First-principles data

transition-state theory on optB88-vdW//r²SCAN+rVV10 gives HfCl4 adsorbed on a full inhibitor layer of phenol (bound by phenol → C6H5O* + ½ H2; 2.7 per nm²), less one molecule per cell, on clean (110) surface of tungsten (1.48 nm² cell) (remark: not checked against measurements; with estimated vibrations) an Arrhenius activation energy Ea,des for desorption of the intact molecule, T = 250 °C of 2.20 eV, a log10(k_des/s⁻¹) for molecular desorption at 150 °C of -8.0, a log10(k_des/s⁻¹) for molecular desorption at 250 °C of -2.9 and a log10(k_des/s⁻¹) for molecular desorption at 350 °C of 0.5. transition-state theory on ωB97M-V//r²SCAN+rVV10 gives tricarbonyl(trimethylenemethane)ruthenium adsorbed on clean amorphous Al₂O₃ (1.11 nm² cell) (remark: not checked against measurements; one patch of a glass that a learned potential made; the adsorbed molecule has a nearly broken bond) an Arrhenius activation energy Ea,des for desorption of the intact molecule, T = 250 °C of 1.26 eV, a log10(k_des/s⁻¹) for molecular desorption at 150 °C of 3.0, a log10(k_des/s⁻¹) for molecular desorption at 250 °C of 6.0, a log10(k_des/s⁻¹) for molecular desorption at 350 °C of 7.9 and a log10(k_des/s⁻¹) for molecular desorption at 450 °C of 9.3. transition-state theory on r²SCAN+rVV10 gives MoCl5 adsorbed on a full inhibitor layer of butyltrihydroxysilane (bound by Si(nBu)(OH)3 → SiC4H11O3* + ½ H2; 5.2 per nm²) on clean (110) surface of molybdenum (1.54 nm² cell) (remark: not checked against measurements; each molecule is taken to wait as the bound ion; the adsorbed precursor is ionized, so this holds only at about one per cell; the reference layer relaxed to a lower form; with estimated vibrations) an Arrhenius activation energy Ea,des for desorption of the intact molecule, T = 400 °C of 1.58 eV, a log10(A_des / s⁻¹) for molecular desorption at 400 °C of 16.8, a log10(k_des/s⁻¹) for molecular desorption at 250 °C of 1.6, a log10(k_des/s⁻¹) for molecular desorption at 400 °C of 5.0 and a log10(k_des/s⁻¹) for molecular desorption at 550 °C of 7.1. transition-state theory on r²SCAN+rVV10 predicts that bis(1-dimethylamino-2-propoxo)copper adsorbed on a full inhibitor layer of (dimethylamino)trimethylsilane (bound by SiMe3(NMe2) + H* → SiC3H9* + C2H7N; 2.8 per nm²), less one molecule per cell, on amorphous SiO2 with 4.1 OH per nm² (1.45 nm² cell) (remark: not checked against measurements; one patch of a glass that a learned potential made; the slab has a lower form; with estimated vibrations) has an Arrhenius activation energy Ea,des for desorption of the intact molecule, T = 250 °C of 1.00 eV, a log10(A_des / s⁻¹) for molecular desorption at 250 °C of 19.0, a log10(k_des/s⁻¹) for molecular desorption at 150 °C of 7.1, a log10(k_des/s⁻¹) for molecular desorption at 250 °C of 9.4 and a log10(k_des/s⁻¹) for molecular desorption at 350 °C of 10.9. transition-state theory on rev-vdW-DF2//r²SCAN+rVV10 gives MoCl5 adsorbed on amorphous HfO2 with 6.7 F per nm² (1.19 nm² cell) (remark: not checked against measurements; one patch of a glass that a learned potential made; the slab has a lower form) an Arrhenius activation energy Ea,des for desorption of the intact molecule, T = 250 °C of 1.23 eV, a log10(k_des/s⁻¹) for molecular desorption at 150 °C of 3.2, a log10(k_des/s⁻¹) for molecular desorption at 250 °C of 6.0, a log10(k_des/s⁻¹) for molecular desorption at 350 °C of 7.9 and a log10(k_des/s⁻¹) for molecular desorption at 450 °C of 9.2. transition-state theory on r²SCAN+rVV10 predicts that (cyclopentadienyl)tris(dimethylamido)hafnium adsorbed on a full inhibitor layer of butyl(dimethylamino)dimethylsilane (bound by SiMe2(nBu)(NMe2) → SiC8H20N* + ½ H2; 1.9 per nm²), less one molecule per cell, on clean (0001) surface of ruthenium (1.57 nm² cell) (remark: not checked against measurements; with estimated vibrations) has an Arrhenius activation energy Ea,des for desorption of the intact molecule, T = 250 °C of 2.07 eV, a log10(A_des / s⁻¹) for molecular desorption at 250 °C of 23.9, a log10(k_des/s⁻¹) for molecular desorption at 150 °C of -0.8, a log10(k_des/s⁻¹) for molecular desorption at 250 °C of 4.0 and a log10(k_des/s⁻¹) for molecular desorption at 350 °C of 7.1. transition-state theory on optB88-vdW//r²SCAN+rVV10 gives HfCl4 adsorbed on a full inhibitor layer of pyridine (bound by pyridine → C5H4N* + H*; 2.0 per nm²), less one molecule per cell, on amorphous MoO3 with 4.1 OH per nm² (a model of molybdenum's native oxide) (1.46 nm² cell) (remark: not checked against measurements; a better pose may have been missed; one patch of a glass that a learned potential made; with estimated vibrations) an Arrhenius activation energy Ea,des for desorption of the intact molecule, T = 250 °C of 1.75 eV, a log10(k_des/s⁻¹) for molecular desorption at 150 °C of -2.6, a log10(k_des/s⁻¹) for molecular desorption at 250 °C of 1.4 and a log10(k_des/s⁻¹) for molecular desorption at 350 °C of 4.1. transition-state theory on optB88-vdW//r²SCAN+rVV10 gives MoCl5 adsorbed on F-terminated TiN(111) (a full F monolayer on the sites of the next N layer) (0.93 nm² cell) (remark: not checked against measurements) an Arrhenius activation energy Ea,des for desorption of the intact molecule, T = 250 °C of 0.65 eV, a log10(k_des/s⁻¹) for molecular desorption at 150 °C of 9.2, a log10(k_des/s⁻¹) for molecular desorption at 250 °C of 10.7, a log10(k_des/s⁻¹) for molecular desorption at 350 °C of 11.7 and a log10(k_des/s⁻¹) for molecular desorption at 450 °C of 12.4. transition-state theory on ωB97M-V//r²SCAN+rVV10 gives H2O adsorbed on a full inhibitor layer of butylphosphonic acid (bound by BuPO3H2 + OH* → PC4H10O3* + H2O; 1.4 per nm²) on amorphous WO₃ with an OH density of 4.1 nm⁻², as a model of native W oxide (1.46 nm² cell) (remark: r2SCAN+rVV10 missed its lab check on layers' densities and losses; one patch of a glass that a learned potential made) an Arrhenius activation energy Ea,des for desorption of the intact molecule, T = 250 °C of 0.47 eV, a log10(k_des/s⁻¹) for molecular desorption at 150 °C of 10.8, a log10(k_des/s⁻¹) for molecular desorption at 250 °C of 11.9, a log10(k_des/s⁻¹) for molecular desorption at 350 °C of 12.6 and a log10(k_des/s⁻¹) for molecular desorption at 450 °C of 13.1. transition-state theory on HSE06-D3(BJ)//r²SCAN+rVV10 gives tricarbonyl(trimethylenemethane)ruthenium adsorbed on a full inhibitor layer of (dimethylamino)trimethylsilane (bound by SiMe3(NMe2) + H* → SiC3H9* + C2H7N; 3.4 per nm²), less one molecule per cell, on dimerized Si(100)-(2×1) slab bearing one OH per dimer along one side of the row and one H per dimer along the other (1.18 nm² cell) (remark: not checked against measurements; with estimated vibrations) an Arrhenius activation energy Ea,des for desorption of the intact molecule, T = 250 °C of 0.67 eV, a log10(k_des/s⁻¹) for molecular desorption at 150 °C of 9.5, a log10(k_des/s⁻¹) for molecular desorption at 250 °C of 11.1 and a log10(k_des/s⁻¹) for molecular desorption at 350 °C of 12.1. transition-state theory on r²SCAN+rVV10 gives MoO2Cl2 adsorbed on a full inhibitor layer of acetylacetone (enol) (bound by Hacac + OH* → C5H7O2* + H2O; 2.8 per nm²) on Co native oxide surface model: wurtzite CoO(0001), 5.7 OH/nm², all bridging (1.40 nm² cell) (remark: not checked against measurements; with estimated vibrations) an Arrhenius activation energy Ea,des for desorption of the intact molecule, T = 400 °C of 2.47 eV, a log10(A_des / s⁻¹) for molecular desorption at 400 °C of 17.7, a log10(k_des/s⁻¹) for molecular desorption at 250 °C of -6.1, a log10(k_des/s⁻¹) for molecular desorption at 400 °C of -0.8 and a log10(k_des/s⁻¹) for molecular desorption at 550 °C of 2.6. transition-state theory on r²SCAN+rVV10 gives (1-ethyl-1,4-cyclohexadiene)(ethylbenzene)ruthenium adsorbed on clean (111) surface of copper (1.48 nm² cell) an Arrhenius activation energy Ea,des for desorption of the intact molecule, T = 250 °C of 1.24 eV, a log10(A_des / s⁻¹) for molecular desorption at 250 °C of 17.7, a log10(k_des/s⁻¹) for molecular desorption at 150 °C of 2.9, a log10(k_des/s⁻¹) for molecular desorption at 250 °C of 5.8, a log10(k_des/s⁻¹) for molecular desorption at 350 °C of 7.7 and a log10(k_des/s⁻¹) for molecular desorption at 450 °C of 9.0.